Computed values

## In-for-P substitution near the interface of Al2O3 with In-terminated InP(001), 4.7 Å into the InP from interface 2, the lower cation-terminated (001) face of InP against Al2O3, at a site bonded to 4 In
HSE06 hybrid DFT results
remark: one site in one model; one charge is only metastable; this method missed its lab check
position of the vertical -1 → -2 level above the top of the valence band of InP: 1.66 eV
E(q = -2, geometry of q = -1) − E(q = -2, relaxed geometry): 0.26 eV
position of the vertical -2 → -1 level above the top of the valence band of InP: 1.14 eV
E(q = -1, geometry of q = -2) − E(q = -1, relaxed geometry): 0.26 eV
mass-weighted atomic displacement on charge capture or emission, ΔQ (-1/-2): 3.6 amu^½ Å